First-principles data

An ordered monolayer of the phosphonic acid C12H27O3P (R-PO(OH)2 → RPO3* + H2, R = dodecyl) on pristine (111) facet of Ni (Γ = 3.21 molecules nm⁻², 1/cell) was studied in BEEF-vdW on rev-vdW-DF2 geometries (remark: not checked against measurements; uncertain by about 0.2 μB), where its adsorption-induced change in the spin magnetic moment of the ferromagnetic slab equals 0.5 μB per molecule.
An ordered monolayer of the thiol C18H38S (R-SH → RS* + ½ H2, R = octadecyl) on pristine (0001) facet of Co (Γ = 5.44 molecules nm⁻², 2/cell) was studied in optB88-vdW on rev-vdW-DF2 geometries (remark: not checked against measurements; uncertain by about 0.2 μB), where its adsorption-induced change in the spin magnetic moment of the ferromagnetic slab equals -0.5 μB per molecule.